Simulation summary

At the PBEsol level, BaVN3(100) (space group Cmcm, orthorhombic) (d_slab = 4.2 Å) (remark: doubtful: the average over energy may be far from the value at the Fermi level itself, and can even change the other way) shows a density of states N(E) averaged over approximately E_F ± 0.2 eV of 0.328 states/eV per atom.
According to HSEsol, Sb5Se5S2(100) (space group C2/m, monoclinic) (d_slab = 19.7 Å) has a density of states N(E) averaged over approximately E_F ± 0.2 eV of 0.268 states/eV per atom.
According to r2SCAN, rhombohedral NiS(11-20) (d_slab = 9.4 Å) has a density of states N(E) averaged over approximately E_F ± 0.2 eV of 0.430 states/eV per atom.
According to HSE06, LiGe2As3 (space group Imm2, orthorhombic) has a volume per atom of 23.0 A^3/atom.
At the r2SCAN level, Sb substituting for Mn in MnO2 (space group Fd-3m) (1 in 8) (remark: not the ground state) shows a net magnetic moment of the simulation cell (spin only) of 20 Bohr magnetons and a maximum spin magnetic moment on a single atom of 2.605 Bohr magnetons.
According to r2SCAN+SOC, gamma-MoC (space group P-6m2, hexagonal) has a density of states N(E) averaged over approximately E_F ± 0.4 eV of 0.214 states/eV per atom.
At the MACE-MPA-0 (machine-learned potential) level, Ni6ZnGa8 (space group R-3, rhombohedral) shows a bulk elastic modulus of 121 GPa.
According to PBEsol, neutral antisite magnesium on the platinum sublattice (next to 4 Mo and 8 Pt) in MgMoPt6 (space group P4/mmm, tetragonal) (32-atom supercell, elemental reference states) has a defect formation enthalpy ΔH_f of -0.16 eV.
At the r2SCAN level, Au substituting for P in CuPN2 (space group I-42d) (1 in 8) (remark: doubtful) shows an energy of substitution of 6.63 eV.
According to AM05, SrGaSb(110) (space group Pnma, orthorhombic) (d_slab = 8.3 Å) has a density of states N(E) averaged over approximately E_F ± 0.2 eV of 0.180 states/eV per atom.
At the SevenNet-l3i5 (machine-learned potential) level, Fe4AsPO11 (space group P1) (remark: not the ground state) shows a Hill shear modulus of 55.27 GPa, a Hill-averaged Young's modulus of 141.4 GPa, a frequency of the highest optical mode at Γ in the computed cell of 992.2 1/cm, a ΔH_mix relative to Fe4As2O11 (P-1) and Fe4P2O11 (P-1) of 4.195 meV/atom, a polycrystalline Poisson's ratio ν (Hill average) of 0.279 and a polycrystalline longitudinal elastic wave velocity v_l of 6.474 km s⁻¹.
According to LDA, Li4MgZnCd2As4 (space group I-42m) has a bulk elastic modulus of 60 GPa.
At the r2SCAN level, substitutional molybdenum on the iron site in NbFe2 (space group Fd-3m, cubic) (substituted fraction x = 1/16) shows a density of states N(E) averaged over approximately E_F ± 0.4 eV of 0.939 states/eV per atom, a spin polarization near E_F of 28.41 %, a net magnetic moment of the simulation cell (spin only) of 33.62 Bohr magnetons and a maximum spin magnetic moment on a single atom of 2.554 Bohr magnetons.
According to HISS, the (001) surface of CsBeF3 (space group P212121) (12.9 Å film) has a calculated E_g of 9.16 eV.
According to HSE06, a neutral oxygen monovacancy (site 1 of 5) in LuScHfO5 (space group Cmc21, orthorhombic) (32-atom supercell, elemental reference states) (remark: doubtful: it includes the strain energy of another functional's geometry) has a defect formation enthalpy ΔH_f of 6.76 eV.
According to r2SCAN, Ti4AuInC2(11-20) (space group P-6m2, hexagonal) (d_slab = 6.1 Å) has a surface energy σ of 2.16 J/m2.